{"compound": "MgO", "space_group": "Fm-3m", "system": "F on O's site next to F on O's site", "method": "r²SCAN", "metastable E(2+/1+) - E_VBM [eV]": 5.25, "metastable E(1+/0) - E_VBM [eV]": 5.32}
{"compound": "Nb3Sb2Te5", "space_group": "I-43m, cubic", "system": "As_Te center, Wyckoff position 8c at (0.34, 0.34, 0.34), growth conditions giving the defect its lowest formation energy", "method": "r2SCAN with HSE06 band edges", "ΔH_f (E_F = E_VBM + E_g/2) [eV]": 0.62}